ordered Mg0.5Zn0.5O (Pmc2_1), point defect In(Mg), chemically ordered alloy / r²SCAN (remark: this charge state isn't settled) / nearest-neighbor In-O distance (charge state 0): 2.16 Å / off-center distance of the In dopant, charge state 0: 0.03 Å
monoclinic ZrO2 (P2_1/c), point defect In(Zr) / DD-RSH-CAM / nearest-neighbor In-O distance (charge state +1): 2.09 Å / off-center distance of the In dopant, charge state +1: 0.24 Å